| crystal | space group | case | method | remark | mean outward relaxation of the nearest neighbours around the defect [Å] | maximum atomic displacement in the host lattice [Å] |
|---|---|---|---|---|---|---|
| intermetallic Pd4Sn | Fdd2 | neutral Pd monovacancy (13-fold site), 30-site supercell | DFT-r2SCAN | - | -0.052 | 0.243 |
| magnesium platinum germanide Mg3Pt12Ge | P4/mmm | neutral Mg antisite on the Pt site (site 3 of 5), 32-site supercell | DFT-r2SCAN | - | -0.011 | 0.049 |
| indium lead iodide InPb2I5 | Fmmm | neutral I monovacancy (14-fold site), 32-site supercell | DFT-r2SCAN | - | -0.135 | 0.345 |
| palladium silicide Pd5Si | Cmcm | neutral Si monovacancy, 36-site supercell | DFT-r2SCAN | - | 0.001 | 0.197 |
| As1 In6 N5 | P3m1 | neutral In monovacancy (site 2 of 6), 36-site supercell | DFT-r2SCAN | - | -0.294 | 2.396 |
| intermetallic Ru2Rh3CoAl6 | I4/mmm | neutral Rh monovacancy (8-fold site), 24-site supercell | DFT-r2SCAN | - | -0.037 | 0.037 |
| intermetallic La2Rh3Au | R-3m | neutral Rh antisite on the La site, 24-site supercell | DFT-r2SCAN | - | -0.082 | 0.695 |
| HfZrSe2Te2 | P3m1 | neutral Hf vacancy (next to 6 Te), 48-atom cell | rVV10 | doubtful: the cell, or its vacuum, may be too small for this result | 0.002 | 0.440 |